DFT results

crystal, symmetry, case, functional, remark, electron affinity (EA) [eV]
WTiO4, Pmc2_1, "(110) slab, 7.2-Å-thick slab", r²SCAN+rVV10, -, 4.44
Sn3S4Se2, -, sheet, DFT-PBEsol, doubtful, 5.11
BaSrSi, F-43m, "(110) slab, 10.9-Å-thick slab", N12-SX, -, 2.02
Cs2GeCl5Br, I4mm, "(100) slab, 7.3-Å-thick slab", DFT-PBEsol, -, 4.63
La2OSe2, Cmc21, "(110) surface, 8.0 Å film", DFT-r2SCAN, -, 3.05
MgZnTe2, Pna21, "(010) surface, 13.3 Å film", HISS, -, 2.92
ScCuOS, P4/nmm, "(100) slab, 10.8-Å-thick slab", DFT (LDA), "doubtful: the cells may differ in a second way, such as a distortion that only some of them made, so their differences needn't come from the stated change", 2.93
ScCuO2, -, "slab model of the (11-20) surface, thickness t ≈ 10 Å", DFT-r2SCAN, -, 1.69
Hf3S3Se2Te, -, "neutral Te-on-S antisite in a sheet, 36-atom cell", DFT-r2SCAN, -, 4.91
SrPbSe2, R-3m, "(11-20) slab, 6.5-Å-thick slab", DFT (LDA), -, 3.57
PbZrF6, Cmme, "(110) surface, 6.2 Å film", vdW-DF-C09, -, 2.91
InAsS3, -, "phosphorus substitutional on arsenic (PAs) in a sheet, 1/4 substitution", DFT-HSE06, -, 4.73
K4MgCdSn2, P-6m2, "(11-20) slab, 13.0-Å-thick slab", r²SCAN+rVV10, -, 2.85
ZrS2Br2, -, "neutral sulfur antisite on the bromine site (SBr) in a sheet, 30-atom simulation cell", DFT-PBEsol, doubtful, 5.78
RuAsSe, P2_1/c, "(110) slab, 8.2-Å-thick slab", revTPSS, -, 4.76
ordered PbS0.4Se0.6, Immm, "(100) slab, 8.5-Å-thick slab", DFT-r2SCAN, -, 3.42